| compound | symmetry | case | method | remark | formation enthalpy [eV] |
|---|---|---|---|---|---|
| trigonal Al3N2P | P3m1 | P_Al⁰ defect (next to 3 N), pure-element reservoirs, 24-atom supercell | PET-MAD-S 1.6 (machine-learned potential) | - | 5.03 |
| rhombohedral ordered Na0.5Li0.5NbO3 | R3 | Na_i⁰ defect, pure-element reservoirs, 40-atom supercell | DFT-PBE | - | 0.91 |
| orthorhombic BaPbHf2O6 | Pmm2 | Vac_Hf⁰ defect, pure-element reservoirs, 30-atom supercell | DFT-PBEsol | doubtful: it includes the strain energy of another functional's geometry | 15.64 |
| Nb3CP2 | R32 | neutral C-on-P antisite, 24-atom cell, from the pure elements | MACE-MPA-0 (machine-learned potential) | - | 1.80 |